Simulation summary

We ran harmonic transition-state theory on optB88-vdW//rev-vdW-DF2 on Ir(CH₂CHCH₂)₃(ads) → Ir(CH₂CHCH₂)₂(CH₂CCH₂)(ads) + H(ads) on Ir(111) at an O precoverage of 7.4 nm⁻² (supercell area of 1.61 nm²) (remark: the same calculation in rev-vdW-DF2 missed its lab check on clean surfaces' barriers; the barrier may be far too high, as the path may not begin at the reactant's lowest pose; may be too fast, as any rise to the separated fragments isn't counted) and found that its log10(k_f/s⁻¹) at 200 °C is 5.6, its log10(k_f/s⁻¹) at 300 °C is 7.0 and its log10(k_f/s⁻¹) at 400 °C is 7.9. We ran r2SCAN-D4//ωB97X-D3(BJ) on the gas-phase dissociative electron attachment e⁻ + NiF(iPr-amd) → NiF⁻ + iPr-amd (iPr-amd: N,N'-diisopropylacetamidinato) (remark: not checked against measurements; a ground state's spin is unsure) and found that its 0 K thermochemical threshold energy is 2.48 eV. We ran rev-vdW-DF2 on the band of the bend of OH bonded to two Hf (mixed with the Hf-O stretch of OH bonded to two Hf; symmetric Hf-O stretch of OH bonded to two Hf; the 6th highest in wavenumber of 7 such; one mode per cell) at the reacting site after the step O-HfCl3* + H2O → O-HfCl2(OH)* + HCl (earlier: HfCl4 binds at O-H and loses Cl as HCl) on amorphous HfO₂ surface model (OH coverage = 6.7 nm⁻²) (1.2 nm² surface cell) (remark: not checked against measurements; one small patch, and a learned potential made the glass; the product may have lower forms) and found that its out-of-plane IR intensity per cell is 0.0 km/mol. We ran rev-vdW-DF2 on C/θ-CuAl₂(101) (Al/Cu-terminated), atomic adlayer (supercell area of 1.41 nm²) (remark: not checked against measurements; the surface itself rearranges) and found that its adlayer formation energy per adsorbate at 0.7/nm², with gaseous CH₄ and H₂ as reference states is 2.19 eV. When an In atom (bonded to 5 O; to 6 O without the defect; 2.32 Å from the defect) at an O vacancy holding one H (charge -1; as H on metal; the missing O was bonded to 2 In, 1 Ga and 1 Zn; nearest metals Zn at 1.9 Å, In at 2.3 Å, In at 2.3 Å, Ga at 2.5 Å and In at 3.4 Å) in amorphous 1:2:1 indium-gallium-zinc oxide is calculated with HSE06 on r2SCAN geometries (remark: such values missed their lab check, which had only other elements; a learned potential made the glass; it may ionize in a larger cell; metals trap two of the electrons, and in HSE06 such forms are almost never as stable as charge +1; the sign means little, as η is near 1), the C_Q(¹¹⁵In) is 308 MHz. When the reaction SiH3CH3* → SiH2CH3* + H* on Si-terminated tetragonal MoSi2(112) precovered with 4.0 N(CH3)2 per nm² (1.24 nm² cell) is calculated with harmonic transition-state theory on r2SCAN+rVV10//rev-vdW-DF2 (remark: the same calculation in rev-vdW-DF2 missed its lab check on clean surfaces' barriers; the barrier may be too high, as the path starts above the reactants' lowest state; the saddle has no imaginary mode on a rigid slab; the barrier may be too low, as DFT didn't follow the whole path), the log10(k_f/s⁻¹) at 200 °C is 1.1, the log10(k_f/s⁻¹) at 300 °C is 2.7, the log10(k_f/s⁻¹) at 400 °C is 3.9, the log10 of the reverse rate coefficient in s⁻¹ per surface site at 300 °C, for unit coverages of the reacting species is 0.8 and the log10 of the reactive sticking coefficient at 300 °C, neglecting site blocking by the layer is -9.9. We ran r2SCAN+rVV10 with HSE06 band edges on the point defect Li_{As} in α-As₂Se₃ (occupying 4e with 3 Se neighbours at an average 2.42 Å) and found that its (2+/0) level relative to the valence band maximum is 0.49 eV, its (2+/0) level's depth below the conduction band minimum is 1.51 eV, its (0/2-) level relative to the valence band maximum is 1.08 eV and its (0/2-) level's depth below the conduction band minimum is 0.92 eV. We ran HSE06 at r2SCAN's lattice on O on C's site in C (Fd-3m) (charge -1, Cs but nearly C2v symmetry) and found that its average O–C bond length over 2 bonds to the defect O is 1.390 angstrom. When an O atom (bonded to 1 In and 3 Zn; 3.64 Å from the defect) at an O vacancy (charge 0; the missing O was bonded to 1 In and 3 Zn; nearest metals Zn at 1.5 Å, Zn at 2.0 Å, Zn at 2.4 Å, In at 2.5 Å and Zn at 3.1 Å) in a-In-Zn-O (cation ratio In:Zn = 1:5) is calculated with HSE06 on r2SCAN geometries (remark: such values missed their lab check; a learned potential made the glass), the nuclear quadrupole coupling constant C_Q of ¹⁷O is -2.75 MHz. We ran r2SCAN with half a core hole on an O atom (neighbours Ga at 1.90 Å (which has 5 O), Ga at 1.99 Å (4 O), In at 2.13 Å (6 O), In at 2.43 Å (6 O); 2.79 Å from the defect) at an O vacancy (charge +2; the missing O was bonded to 1 In and 2 Ga; nearest metals Ga at 2.3 Å, Ga at 2.4 Å, In at 2.4 Å, Ga at 3.1 Å and Ga at 3.1 Å) in amorphous In-Ga oxide (In:Ga = 2:1) (remark: such values missed their lab check; a learned potential made the glass; the structure isn't a minimum in HSE06; includes a lasting rearrangement of the glass) and found that its defect-induced shift of the same atom's O K-edge onset is -0.37 eV and its O K-edge XANES centroid shift (same atom, with defect minus without) is -0.06 eV. We ran DFT-r2SCAN on polar Pca2₁ ZrO₂ with cation-site fractions of 6.25% Ba and 12.5% Ta (zero stress, one Zr₂₆Ta₄Ba₂O₆₄ SQS supercell, coherent switching, oxygen moving across the cation planes, Pbcm pathway) (remark: the same calculation in r2SCAN+rVV10 missed its lab check; real films switch at far lower fields) and found that its homogeneous-switching coercive field from the path's steepest slope, forward is 12.2 MV/cm and its intrinsic coercive field from the maximum slope of the switching path, backward is 15.7 MV/cm. We ran binary-encounter-Bethe (BEB) theory on G0W0 levels//ωB97X-D3(BJ) on gaseous Fe(CO)4(NH3) (name: amminetetracarbonyliron) (remark: not checked against measurements) and found that its total electron-impact ionization cross section Q_ion(50 eV) is 17.3 Å², its total electron-impact ionization cross section Q_ion(70 eV) is 19.3 Å², its total electron-impact ionization cross section Q_ion(100 eV) is 19.8 Å², its total electron-impact ionization cross section Q_ion(200 eV) is 17.2 Å², its total electron-impact ionization cross section Q_ion(500 eV) is 11.0 Å² and its total electron-impact ionization cross section Q_ion(1000 eV) is 6.89 Å². When Sc_{Al}-V_{N} in w-AlN (charge -1, spin 1, about Cs symmetry, nucleus: Al with 4 N at 1.86 to 1.93 Å, 3.05 Å from the atom with the most spin) is calculated with r2SCAN on HSE06 geometries, the ²⁷Al nuclear quadrupole coupling constant (NQCC) is 3.48 MHz and the N↑ − N↓ in the atom's Voronoi cell is 0.048 electrons. When the aqueous oxidation of the Si-Si bond of SiF3-SiH2CH3 (a cluster model of carbon-doped silicon) by peracetic acid (stepwise oxidative pathway, 1 M etchant, 3 added explicit waters) is calculated with PBE0-D3(BJ)/SMD//B3LYP-D4 (remark: this method missed its lab check; the change with temperature is unreliable), the lg(k/s⁻¹) per bond from Eyring theory at 80 °C and c(etchant) = 1 mol/L is 4.8. We ran r2SCAN on HSE06 geometries on Ni on La's site in hexagonal La2O3 (P-3m1) (charge 0, spin 3/2, about C3v symmetry, nucleus: O with 1 Ni at 1.94 Å and 3 La at 2.35 Å, 1.94 Å from the atom with the most spin) (remark: in a test radical the isotropic part was over 25% off the all-electron value) and found that its ¹⁷O isotropic hyperfine coupling constant is -19.5 MHz and its ¹⁷O dipolar hyperfine coupling T (A∥ = a_iso + 2T) is -8.36 MHz. We ran r2SCAN with half a core hole on an O atom (neighbours Ga at 1.87 Å (which has 4 O), Ga at 1.93 Å (3 O), Zn at 2.10 Å (4 O); 2.94 Å from the defect) at an O vacancy (charge 0; the missing O was bonded to 2 Ga and 1 Zn; nearest metals Ga at 1.2 Å, Ga at 1.6 Å, Zn at 2.1 Å, Zn at 2.8 Å and Ga at 3.2 Å) in amorphous Ga-Zn oxide (Ga:Zn = 1:1) (1 eV broadening, energy scale calibrated to ZnO's measured peak) (remark: not checked against measurements; a learned potential made the glass) and found that its O K-edge absorption cross section at the 1st of 4 peaks is 1.53 Mb, its peak absorption cross section at the oxygen K edge (2nd peak out of 4) is 0.92 Mb, its maximum cross-section of the 3rd of 4 peaks in the O K-edge absorption spectrum is 0.78 Mb and its O K-edge absorption cross section at the 4th of 4 peaks is 0.44 Mb. When the reaction Hf(NH2)CpCl3* → Hf(HCl)Cp(NH)Cl2* on Hf/N-terminated HfN(100) is calculated with harmonic transition-state theory on r2SCAN+rVV10//rev-vdW-DF2 (remark: the same calculation in rev-vdW-DF2 missed its lab check on barriers; the path's real top is probably higher; probably too high; only an estimate, as no saddle converged), the log10(k_f/s⁻¹) at 200 °C is -12.9, the log10(k_f/s⁻¹) at 300 °C is -8.1 and the log10(k_f/s⁻¹) at 400 °C is -4.7. We ran ωB97M-V/SMD//B3LYP-D4 with 12 explicit outer waters on the aqueous equilibrium [Sn(SO4)(H2O)3] + SO4²⁻ ⇌ [Sn(SO4)2(H2O)2]²⁻ + H2O (ligand, in any protonation state: sulfate) (remark: this method missed its lab check; the method's mean absolute error on like measurements is 2.5 log units) and found that its log₁₀ K_bind (25 °C) is 0.3 and its standard Gibbs free energy of reaction at 25 °C is -1.9 kJ mol⁻¹. When the point defect Wᵢ in ordered Mg₀.₅Zn₀.₅Se (P4̄m2) (ordered alloy, under the most favorable growth conditions for the defect, Δμ_W = 0 eV relative to the elemental phase) is calculated with r2SCAN+rVV10 with HSE06 band edges (remark: a lower state may be missing; the defect may not keep this charge in a larger cell; not checked against measurements), the charge-state -2 formation energy (E_F at the VB maximum) is 13.00 eV. When one H2 molecule in non-crystalline Si₄O₅N₂ (at one cell's bottleneck, in a ring of 7 Si, 4 N and 3 O atoms, centred 2.22 Å from the nearest atom of the undisturbed glass, closest contact H to O 2.25 Å, at the transition state) is calculated with r2SCAN+rVV10 (remark: a learned potential made the glass), the molecular Bader charge is 0.00 e, the intramolecular bond length is 0.743 angstrom, the maximum host-atom displacement is 0.17 angstrom and the glass strain energy is 0.07 eV. When wurtzite GaN with Mg on 6.25% of the cation sites and Mo on 2.08% of the cation sites (stress-free, one quasi-random Ga44Mg3MoN48 cell, lowest unconstrained path found for polarization reversal in 48 formula units) is calculated with DFT-r2SCAN (remark: not checked against measurements), the ΔE_sw (switching barrier) is 101.4 meV per formula unit. We ran LAK on r2SCAN geometries on an O atom (bonded to 3 In; 1.67 Å from the defect) at interstitial H (charge -1; as a hydroxyl; nearest metals In at 2.5 Å, In at 2.6 Å, In at 2.8 Å, In at 2.8 Å and In at 3.0 Å) in amorphous In₂O₃ (a-In₂O₃) (remark: such values missed their lab check; a learned potential made the glass; it may ionize in a larger cell; metals trap two of the electrons, and in HSE06 such forms are almost never as stable as charge +1; includes a lasting rearrangement of the glass) and found that its nuclear quadrupole coupling constant C_Q of ¹⁷O is 3.15 MHz. When a bilayer of GaSe-type Ga2SSe (Se-Ga-Ga-S from the bottom) on PtSe2 midway between AbC AbbA and AbC BccB stacking (stacking written from the bottom layer up, anion sites capitalized, lattice mismatch fully accommodated by strain) is calculated with rev-vdW-DF2 (remark: not checked against measurements), the potential step (top vacuum minus bottom vacuum) is -103.6 mV. When a C atom (bonded to H, O and 2 C) of intact adsorbed iPrOH on clean Pt(111) surface (adsorbed at an areal density of 0.94/nm²) is calculated with RPBE ΔSCF on r2SCAN+rVV10 geometries (remark: not checked against measurements), the core-level C 1s binding-energy shift (relative to C bonded to H, O and 2 C in gaseous iPrOH, after adding the adsorbate-free surface's work function) is -0.93 eV.